Calculated properties

PBEsol ΔSCF on r2SCAN+rVV10 geometries gives a surface Ag atom (bonded to 9 Ag, and to Mo of the adsorbate; 0.1 Å below the adsorbate-free surface's top heavy atom) beside the adsorbed product of the step MoO2Cl2 → MoO2Cl* + Cl* on uncovered (111) face of silver (at a coverage of 0.87/nm²) (remark: its lab check passed, but had no case like this; the product may have lower forms) a core-level Ag 3d5/2 binding energy (from the Fermi level, calibrated to one measured line) of 368.37 eV and a core-level Ag 3d5/2 binding-energy shift (relative to the substrate's own line) of 0.05 eV.